Computed values

Compound	System	Method	Remark	Result
amorphous InGaZnO4 of low density (4.75 g/cm³)	O atom (neighbours Ga at 1.92 Å (which has 4 O), Ga at 1.94 Å (5 O), Ga at 1.97 Å (4 O), In at 2.51 Å (5 O)), defect-free, quenched sample 1, 1 eV broadening, energy scale calibrated to ZnO's measured peak	LAK with a full core hole on r²SCAN geometries	not checked against measurements; a learned potential made the glass	X-ray absorption cross section at the single peak of the oxygen K edge 1.31 Mb
amorphous In-Ga-Zn oxide (In:Ga:Zn = 2:3:1)	O atom (neighbours Ga at 1.88 Å (which has 4 O), Zn at 2.09 Å (4 O), In at 2.21 Å (5 O), Ga at 2.23 Å (5 O); 2.1 Å from the defect) at an O vacancy (charge +2; the missing O was bonded to 1 In and 2 Ga; nearest metals In at 2.0 Å, Ga at 2.3 Å, Ga at 2.5 Å, Ga at 3.5 Å and Ga at 3.7 Å), 1 eV broadening, energy scale calibrated to ZnO's measured peak	r²SCAN with a full core hole	not checked against measurements; a learned potential made the glass; includes a lasting rearrangement of the glass	σ_peak (O K-edge absorption, 1st of 2 peaks) 1.78 Mb; oxygen K-edge photoabsorption cross section at peak 2 of 2 0.51 Mb
amorphous In-Ga-Zn-O (In:Ga:Zn = 1:1:2)	O atom (of a hydroxyl; neighbours Ga at 1.90 Å (which has 4 O), Zn at 2.07 Å (5 O); H at 0.978 Å; 0.98 Å from the defect) at interstitial H (charge +1; as a hydroxyl; nearest metals Ga at 2.4 Å, Zn at 2.6 Å, Zn at 2.8 Å, Ga at 2.8 Å and In at 3.0 Å), 1 eV broadening, energies calibrated against the measured ZnO peak	r²SCAN with a full core hole	not checked against measurements; a learned potential made the glass	X-ray absorption cross section at the single peak of the oxygen K edge 1.80 Mb
gallium zinc oxide (amorphous, 5 Ga per 1 Zn)	O atom (neighbours Ga at 1.83 Å (which has 4 O), Ga at 1.92 Å (4 O), Ga at 1.96 Å (5 O), Zn at 2.39 Å (5 O); 3.71 Å from the defect) at an O vacancy (charge +2; the missing O was bonded to 3 Ga; nearest metals Ga at 1.9 Å, Ga at 2.6 Å, Ga at 2.8 Å, Ga at 3.0 Å and Ga at 3.0 Å), 1 eV broadening, energies calibrated against the measured ZnO peak	r²SCAN with a full core hole	not checked against measurements; a learned potential made the glass; includes a lasting rearrangement of the glass	σ_peak (O K-edge absorption, 1st of 4 peaks) 0.95 Mb; oxygen K-edge photoabsorption cross section at peak 2 of 4 1.25 Mb; peak absorption cross section σ_peak at the oxygen K edge (3rd peak out of 4) 1.02 Mb; O K-edge XAS peak cross-section (peak 4 of 4) 0.38 Mb
gallium zinc oxide (amorphous, 1 Ga per 1 Zn)	O atom (neighbours Ga at 1.85 Å (which has 4 O), Ga at 1.92 Å (4 O), Ga at 2.01 Å (5 O), Zn at 2.22 Å (4 O); 2.58 Å from the defect) at an O vacancy (charge +2; the missing O was bonded to 1 Ga and 3 Zn; nearest metals Ga at 2.1 Å, Zn at 2.2 Å, Zn at 2.2 Å, Zn at 2.2 Å and Ga at 3.0 Å), 1 eV broadening, energies calibrated against the measured ZnO peak	r²SCAN with half a core hole	not checked against measurements; a learned potential made the glass; includes a lasting rearrangement of the glass	σ_peak (O K-edge absorption, 1st of 2 peaks) 1.35 Mb; oxygen K-edge photoabsorption cross section at peak 2 of 2 1.29 Mb
amorphous Ga-Zn oxide (Ga:Zn = 1:5)	O atom (of a hydroxyl; neighbours Zn at 2.02 Å (which has 4 O), Zn at 2.06 Å (5 O), Zn at 2.06 Å (4 O); H at 0.975 Å; 0.97 Å from the defect) at interstitial H (charge +1; as a hydroxyl; nearest metals Zn at 2.4 Å, Zn at 2.4 Å, Zn at 2.5 Å, Zn at 2.6 Å and Zn at 2.8 Å), 1 eV broadening, energy scale calibrated to ZnO's measured peak	r²SCAN with half a core hole	not checked against measurements; a learned potential made the glass; includes a lasting rearrangement of the glass	σ_peak (O K-edge absorption, 1st of 2 peaks) 1.68 Mb; oxygen K-edge photoabsorption cross section at peak 2 of 2 0.56 Mb
indium zinc oxide (amorphous, 1 In per 2 Zn)	O atom (neighbours Zn at 1.99 Å (which has 4 O), Zn at 2.01 Å (4 O), Zn at 2.05 Å (4 O), In at 2.17 Å (5 O); 2.59 Å from the defect) at an O vacancy (charge +2; the missing O was bonded to 1 In and 3 Zn; nearest metals Zn at 1.9 Å, Zn at 2.3 Å, In at 2.3 Å, Zn at 2.6 Å and Zn at 2.9 Å), 1 eV broadening, energies calibrated against the measured ZnO peak	r²SCAN with a full core hole	not checked against measurements; a learned potential made the glass	σ_peak (O K-edge absorption, 1st of 2 peaks) 1.16 Mb; oxygen K-edge photoabsorption cross section at peak 2 of 2 0.41 Mb
amorphous In-Ga-Zn-O (In:Ga:Zn = 3:2:1)	O atom (neighbours In at 2.18 Å (which has 5 O), In at 2.26 Å (6 O), In at 2.28 Å (6 O), In at 2.32 Å (5 O); 2.53 Å from the defect) at an O vacancy (charge +2; the missing O was bonded to 4 In; nearest metals In at 2.3 Å, In at 2.4 Å, In at 2.6 Å, In at 2.7 Å and Ga at 3.3 Å), 1 eV broadening, energies calibrated against the measured ZnO peak	r²SCAN with a full core hole	not checked against measurements; a learned potential made the glass; the structure isn't a minimum in HSE06	σ_peak (O K-edge absorption, 1st of 3 peaks) 0.97 Mb; oxygen K-edge photoabsorption cross section at peak 2 of 3 0.59 Mb; peak absorption cross section σ_peak at the oxygen K edge (3rd peak out of 3) 0.82 Mb
indium zinc oxide (amorphous, 2 In per 1 Zn)	O atom (neighbours Zn at 1.94 Å (which has 4 O), Zn at 1.95 Å (4 O), In at 2.08 Å (5 O)), defect-free, melt-quenched sample 7, broadened by 1 eV, energy scale aligned to the experimental peak of ZnO	r²SCAN with half a core hole	not checked against measurements; a learned potential made the glass	σ_peak (O K-edge absorption, 1st of 3 peaks) 1.21 Mb; oxygen K-edge photoabsorption cross section at peak 2 of 3 0.73 Mb; peak absorption cross section σ_peak at the oxygen K edge (3rd peak out of 3) 0.53 Mb
amorphous Ga2O3	O atom (neighbours Ga at 1.84 Å (which has 4 O), Ga at 1.88 Å (5 O), Ga at 1.95 Å (6 O)), defect-free, quenched sample 6, 1 eV broadening, energy scale calibrated to ZnO's measured peak	r²SCAN with half a core hole	not checked against measurements; a learned potential made the glass	σ_peak (O K-edge absorption, 1st of 2 peaks) 0.87 Mb; oxygen K-edge photoabsorption cross section at peak 2 of 2 1.18 Mb
amorphous In-Zn oxide (In:Zn = 5:1)	O atom (neighbours In at 2.09 Å (which has 5 O), In at 2.19 Å (5 O), In at 2.25 Å (6 O)), defect-free, quenched sample 5, 1 eV broadening, energy scale calibrated to ZnO's measured peak	LAK with a full core hole on r²SCAN geometries	not checked against measurements; a learned potential made the glass	σ_peak (O K-edge absorption, 1st of 4 peaks) 0.95 Mb; oxygen K-edge photoabsorption cross section at peak 2 of 4 0.73 Mb; peak absorption cross section σ_peak at the oxygen K edge (3rd peak out of 4) 0.52 Mb; O K-edge XAS peak cross-section (peak 4 of 4) 0.42 Mb
indium zinc oxide (amorphous, 1 In per 5 Zn)	O atom (neighbours Zn at 1.93 Å (which has 4 O), Zn at 2.04 Å (4 O), Zn at 2.07 Å (4 O), In at 2.18 Å (5 O)), defect-free, melt-quenched sample 3, broadened by 1 eV, energy scale aligned to the experimental peak of ZnO	LAK with a full core hole on r²SCAN geometries	not checked against measurements; a learned potential made the glass	σ_peak (O K-edge absorption, 1st of 5 peaks) 0.84 Mb; oxygen K-edge photoabsorption cross section at peak 2 of 5 0.77 Mb; peak absorption cross section σ_peak at the oxygen K edge (3rd peak out of 5) 0.55 Mb; O K-edge XAS peak cross-section (peak 4 of 5) 0.51 Mb; O K-edge XAS peak cross-section (peak 5 of 5) 0.39 Mb